Calculated properties

1. amorphous Ga-Zn-O with Ga:Zn = 2:1, Ga atom (bonded to 4 O; 3.93 Å from the defect) at an O vacancy holding one H (charge +1; as H on metal; the missing O was bonded to 2 Ga and 2 Zn; nearest metals Zn at 1.9 Å, Ga at 1.9 Å, Zn at 2.4 Å, Ga at 2.4 Å and Zn at 3.4 Å): r2SCAN meta-GGA (remark: such values missed their lab check; a learned potential made the glass; the sign means little, as η is near 1) quadrupole coupling C_Q of ⁷¹Ga 13.5 MHz, field-gradient asymmetry η 0.92
2. the reaction Si3H8* → SiH3SiH2SiH2* + H* on Si-terminated NiSi2(111) precovered with 15.6 Ni per nm², 1.15 nm² cell: r2SCAN+rVV10//rev-vdW-DF2 (remark: the same calculation in rev-vdW-DF2 missed its lab check on clean surfaces' barriers; it binds differently on the clean surface) energy of the transition state less that on the clean surface, both relative to the gas -3.84 eV
3. amorphous Ga-Zn-O with Ga:Zn = 1:2, O atom (of a hydroxyl; neighbours Ga at 1.94 Å (which has 3 O), Zn at 2.10 Å (4 O), Zn at 2.12 Å (4 O); H at 0.981 Å; 0.98 Å from the defect) at interstitial H (charge -1; as a hydroxyl; nearest metals Zn at 2.4 Å, Zn at 2.5 Å, Ga at 2.6 Å, Zn at 2.7 Å and Ga at 3.2 Å): r2SCAN meta-GGA (remark: not checked against measurements; a learned potential made the glass; the structure isn't a minimum in HSE06; metals trap two of the electrons, and in HSE06 such forms are almost never as stable as charge +1; includes a lasting rearrangement of the glass; without the cell's charged background, about 0.2 eV higher per unit of positive charge; with the core hole its sign may differ) initial-state O 1s binding-energy shift (relative to its element's mean in the defect-free film) 0.85 eV, initial-state O 1s binding-energy shift (relative to the same atom without the defect) 1.78 eV
4. rutile TiO2 in P42/mnm, Pd on Ti's site, charge -1, spin 1/2, about D2h symmetry, nucleus: Pd with 6 O at 2.02 to 2.11 Å, part of the defect and with the most spin: r2SCAN on HSE06 geometries net spin on the atom (in its Voronoi cell) 0.580 electrons
5. the aqueous equilibrium [Hf(OH)2(H2O)6]²⁺ + C10H16N2O8 ⇌ [Hf(C10H14N2O8)(H2O)2]²⁺ + 6 H2O, ligand, in any protonation state: ethylenediaminetetraacetate: ωB97M-V/C-PCM//B3LYP-D4 with no outer waters (remark: not checked against measurements, and ωB97M-V/SMD's mean absolute error on binding constants is 9.3 log units) log10 of the equilibrium constant at 25 °C 25.1
6. near-surface diffusion of Cl deeper into Al/Sc-terminated Al3Sc(111), 1.1 Cl atoms/nm², from its most stable site on the surface to that 2.15 to 4.3 Å deep: RPBE on rescaled rev-vdW-DF2 geometries (remark: not checked against measurements; the saddle leads to a state with a displaced host atom) overall barrier (without zero-point energy) 5.22 eV
7. ordered In0.25Al0.75P in #215, Ru replacing In, an ordered alloy: DD-RSH-CAM zero phonon line (electron capture at charge +1) 1.43 eV, relaxation energy (electron capture at charge +1) 0.26 eV, mean phonon energy (electron capture at charge +1) 37 meV, lower bound on the Huang Rhys factor (electron capture at charge +1) 6.9, classical barrier to nonradiative capture (electron capture at charge +1) 1.33 eV, emission peak if radiative (electron capture at charge +1) 1.17 eV
8. o-hafnium dioxide in #29, Mg replacing Hf next to Mg replacing Hf, charge -1, spin 1/2, about C1 symmetry, nucleus: Hf with 7 O at 2.04 to 2.50 Å, 3.25 Å from the atom with the most spin: DD-PBE0 on HSE06 geometries (remark: this charge is never the stable one; the electron may be partly the host's own) net spin on the atom (in its Voronoi cell) 0.005 electrons
9. NH3 on Ru(10-15) precovered with C10H14 (p-cymene) at 0.6 per nm², 1.69 nm² cell, cymene: p-cymene: rev-vdW-DF2 (remark: the search may have missed a lower arrangement of the layer) shortest bond from adsorbate N to surface Ru 2.19 Å, longest N-H bond length within the adsorbate 1.03 Å
10. ZrSiO4 in I41/amd, P on Si's site next to a vacancy of O, charge 0, spin 1/2, about Cs symmetry, nucleus: Zr with 7 O at 2.12 to 2.28 Å, 3.67 Å from the atom with the most spin: HSE06 hybrid DFT net spin on the atom (in its Voronoi cell) 0.152 electrons, net s spin on the atom (in its PAW sphere) 0.013 electrons, net p spin on the atom (in its PAW sphere) 0.002 electrons, net d spin on the atom (in its PAW sphere) 0.094 electrons, net f spin on the atom (in its PAW sphere) 0.001 electrons
11. the aqueous cleavage of the Si-O bond of Si(OSiH3)(CH3)2-OSiH3 (a cluster model of a low-k organosilicate) by HF with H3PO4, 3 further explicit waters, etchant at 1 mol/L, its parts already together, associative path: ωB97M-V/C-PCM//B3LYP-D4 (remark: this method missed its lab check) Gibbs energy of the reactant complex relative to the separated reactants (25 °C) 37.7 kJ/mol, Gibbs energy of the first transition state relative to the separated reactants (Si-F forms and H transfer, 25 °C) 93.8 kJ/mol, Gibbs energy of the intermediate relative to the separated reactants (adduct, 25 °C) 92.4 kJ/mol, Gibbs energy of the product complex relative to the separated reactants (25 °C) 19.6 kJ/mol
12. gaseous NbEtCl4, name: tetrachloro(ethyl)niobium: binary-encounter-Bethe (BEB) theory on G0W0 levels//ωB97X-D3(BJ) (remark: not checked against measurements) total electron-impact ionization cross section at 12 eV 0.403 Å², total electron-impact ionization cross section at 15 eV 3.39 Å², total electron-impact ionization cross section at 20 eV 9.44 Å², total electron-impact ionization cross section at 30 eV 17.3 Å², total electron-impact ionization cross section at 50 eV 23.3 Å², total electron-impact ionization cross section at 70 eV 24.4 Å²
13. (0001) face of β-Si3N4 bearing 6.0 NH2 and 6.0 NH per 100 Å², reaction Ga-N-H* + TaCl5 → Ga-N-TaCl4* + HCl (next cycle's ligand exchange; following N-H* + GaMe3 → N-GaMe2* + CH4 and then N-GaMe2* + NH3 → N-GaMe(NH2)* + CH4 and then N-GaMe(NH2)* + NH3 → N-Ga(NH2)2* + CH4; the grafted Ga is bonded to one N and one NH2 of the surface), 1.50 nm² cell: transition-state theory on RPBE//r2SCAN+rVV10 (remark: r2SCAN+rVV10 missed its lab check on barriers; this method's largest rise lies between other states) log10 of the rate constant of crossing the barrier in s⁻¹ (from an intermediate, 100 °C) 8.6, log10 of the rate constant of crossing the barrier in s⁻¹ (from an intermediate, 200 °C) 9.8, log10 of the rate constant of crossing the barrier in s⁻¹ (from an intermediate, 300 °C) 10.6, log10 of the rate constant of crossing the barrier in s⁻¹ (from an intermediate, 400 °C) 11.2
14. wurtzite aluminium nitride in #186, S replacing N next to S replacing N, charge -1, spin 1/2, about Cs symmetry, nucleus: N with 4 Al at 1.83 to 1.89 Å, 1.89 Å from the atom with the most spin, mean of 2 alike: r2SCAN on HSE06 geometries (remark: in a test radical the isotropic part was over 25% off the all-electron value) isotropic ¹⁴N hyperfine coupling a 40.1 MHz, axial ¹⁴N hyperfine coupling b (A∥ = a + 2b) 2.01 MHz
15. near-interface O vacancy in polar-face SiO2/4H-SiC interface model 3, 5.2 Å into the amorphous SiO2 from interface 2, the C face, (000-1), of 4H-SiC against SiO2, at a site bonded to 2 Si: HSE06 hybrid DFT (remark: one site in one model; a metastable level; this method missed its lab check) transition level above valence band of 4H-SiC (+1/0) 0.17 eV, transition level below conduction band of 4H-SiC (+1/0) 2.96 eV, transition level above valence band of amorphous SiO2 (+1/0) 2.67 eV, transition level below conduction band of amorphous SiO2 (+1/0) 4.81 eV
16. O-site N in amorphous Ga-Zn mixed oxide ([Ga]:[Zn] = 5:1), Fermi level at the conduction band minimum, against ½N2 and ½O2: r2SCAN meta-GGA (remark: a learned potential made the glass; not checked against measurements, and a related check on crystals missed) standard deviation over sites of the formation energy (charge +1) 0.47 eV, standard deviation over sites of the formation energy (charge -1) 0.22 eV
17. NaCl-type MgO with 2 Zr on Mg sites and 2 vacant Mg sites in 16 formula units, lowest arrangement found, stress-free, space group C2/m, pseudocubic axes a ≤ b ≤ c, single domain at 0 K and fixed strain: r2SCAN+rVV10 with PBEsol's Born charges and ε∞ (remark: not checked against measurements; r2SCAN+rVV10 misses the rise in permittivity seen in real (Be,Mg)O films) permittivity between fields of ±1 MV/cm (along c) 13.9, polarization induced by 1 MV/cm (along c) 1.14 μC/cm², energy density stored at 1 MV/cm (along c) 0.58 J/cm³
18. H/GaN(10-10) with 8.1 H atoms nm⁻² adsorbed on the originally clean surface, removal of one surface atom as NH3(g), 0.99 nm² cell: RPBE//r2SCAN+rVV10 (remark: not checked against measurements; an upper bound) removal energy (at the easiest site found, with any ligands taken from the surface) 2.52 eV
19. the gas-phase dissociative ionization e⁻ + GeEtCl3 → GeCl3 + C2H5⁺ + 2 e⁻: CCSD(T)//ωB97X-D3(BJ) (remark: not checked against measurements) thermochemical threshold energy at 0 K 11.45 eV
20. titanium disilicide in #180, C40 structure, in tension along [2-1-10], other stresses relaxed: r2SCAN meta-GGA Young's modulus (at small strain) 325 GPa
21. α-quartz SiO2(10-10) with 7.6 × 10¹⁴ vicinal silanols cm⁻², etch step (*O)2Si(OH)2 + H2O(g) → (*O)Si(OH)3 + *OH (H2O breaking the Si-O back bond; once the site has reacted with 1 H2O), 1.31 nm² cell: transition-state theory on HSE06-D3(BJ)//r2SCAN+rVV10 with a ωB97M-V cluster correction (remark: r2SCAN+rVV10 missed its lab check on barriers; a higher saddle may lie on the way) log10 of the rate of crossing the barrier in s⁻¹ (from the gas at 1 Torr, per free site, 25 °C) -18.7, log10 of the rate of crossing the barrier in s⁻¹ (from the gas at 1 Torr, per free site, 250 °C) -10.0, log10 of the rate of crossing the barrier in s⁻¹ (from the gas at 1 Torr, per free site, 600 °C) -5.3, log10 of the rate constant of crossing the barrier in s⁻¹ (from the adsorbed state, 25 °C) -17.4, log10 of the rate constant of crossing the barrier in s⁻¹ (from the adsorbed state, 250 °C) -4.7, log10 of the rate constant of crossing the barrier in s⁻¹ (from the adsorbed state, 600 °C) 2.0
22. bare amorphous InGaZnO4, band of the antisymmetric C-H stretch of CH3 bonded to Ga (2 modes per cell) at the reacting site before the step AlMe2* → AlMe* + Me* (earlier: AlMe3 monomer dissociates at its bond to Me), 1.2 nm² cell: rev-vdW-DF2 (remark: such values missed their lab check in r2SCAN+rVV10; one small patch, and a learned potential made the glass) harmonic wavenumber (intensity-weighted mean) 3042 cm-1
23. amorphous multicomponent oxide with In, Ga and Zn cations in a mole ratio of 1:2:1, O atom (bonded to 2 In, 1 Ga and 1 Zn; 3.15 Å from the defect) at interstitial H (charge +1; as a hydroxyl; nearest metals Ga at 2.4 Å, Ga at 2.8 Å, Ga at 2.8 Å, Zn at 2.8 Å and Ga at 2.9 Å): r2SCAN meta-GGA (remark: such values missed their lab check; a learned potential made the glass; includes a lasting rearrangement of the glass) quadrupole coupling C_Q of ¹⁷O -1.54 MHz, field-gradient asymmetry η 0.39
24. Si-O bond cleavage in the Si(OH)3-OC2H5 cluster model of deposited SiO2 by HF in aqueous solution, 3 further explicit waters, etchant at 1 mol/L, associative path: ωB97M-V/C-PCM//B3LYP-D4 (remark: this method missed its lab check; in ωB97M-V/SMD it lies below a neighboring minimum, so is no barrier from that side) Gibbs energy of the second transition state relative to the separated reactants (2 H transfers, 25 °C) 52.5 kJ/mol
25. (10-14) facet of MgCl2, reaction Mg(CNCH3)* + 2 Cl* → Mg vacancy + MgCl2(CNCH3)(g) at a top Mg atom (originally bonded to 5 Cl), 1.56 nm² cell: rev-vdW-DF2//r2SCAN+rVV10 (remark: not checked against measurements) desorption energy of the etch product 2.88 eV
26. the reaction AlFI2* → AlFI* + I* on Al-terminated D023-ZrAl3(110): r2SCAN+rVV10//rev-vdW-DF2 (remark: this method puts whole depositions too far uphill) reaction energy (each species adsorbed separately) 0.05 eV
27. zincblende Si0.5Ge0.5, H in an interstitial position next to a vacant Ge site, an ordered alloy, net spin 0 μB at charge -1 and 1 μB at charge -2: r2SCAN meta-GGA (remark: the same atoms are lower as another defect; the spin is unsure) mass-weighted displacement ΔQ between the charge states (-1/-2) 2.94 amu^½ Å, largest displacement of an atom between the charge states (-1/-2) 0.28 Å
28. disilicon dinitride oxide in #36, O on the N site next to Al replacing Si, charge -1, spin 1/2, about C1 symmetry, nucleus: O with 2 Si at 1.62 to 1.63 Å, 3.54 Å from the atom with the most spin: HSE06 hybrid DFT (remark: this charge is never the stable one) isotropic ¹⁷O hyperfine coupling a -7.08 MHz, axial ¹⁷O hyperfine coupling b (A∥ = a + 2b) -1.36 MHz, quadrupole coupling eQVzz/h of ¹⁷O -5.45 MHz, field-gradient asymmetry η 0.06, net spin on the atom (in its Voronoi cell) 0.036 electrons, net s spin on the atom (in its PAW sphere) 0.001 electrons
29. metallic silver in #225, vacancy next to N in an interstitial position: DFT (PBEsol) (remark: not checked against measurements) formation energy relative to that of N's most stable site 0.75 eV
30. W at the Σ3 (112)[1-10] symmetric tilt grain boundary in fcc Cu, one solute atom per 0.63 nm²: r2SCAN meta-GGA (remark: only its sign was checked against measurements) Rice-Wang change in the work of separation per solute atom (negative if embrittling) (solute at its most stable site on either fracture surface) 0.13 eV, change in the work of separation per area (solute at its most stable site on either fracture surface) 0.03 J/m²
31. elementary step HfCl4(ads) + SiI3(ads) → HfCl3(ads) + SiClI3(ads) on Si-terminated HfSi(210) (b < c < a axis setting): rev-vdW-DF2 (remark: this method puts whole depositions too far uphill; an adsorbate has partly split; a pose with a barely broken bond is lower) reaction energy (each species adsorbed separately) 0.72 eV
32. amorphous In-Zn-O with In:Zn = 1:5, In atom (with a share of the trapped electrons; neighbours O at 2.13, 2.14 and 2.15 Å; nearest metal Zn at 2.50 Å; 3.14 Å from the defect) at interstitial H (charge -1; as a hydroxyl; nearest metals Zn at 2.5 Å, Zn at 2.6 Å, Zn at 2.6 Å, Zn at 2.7 Å and In at 2.7 Å): LAK ΔSCF on r2SCAN geometries (remark: not checked against measurements; a learned potential made the glass; it may ionize in a larger cell; metals trap two of the electrons, and in HSE06 such forms are almost never as stable as charge +1; includes a lasting rearrangement of the glass; without the cell's charged background, about 0.2 eV higher per unit of positive charge) core-level In 3d binding-energy shift (relative to its element's mean in the defect-free film) -0.48 eV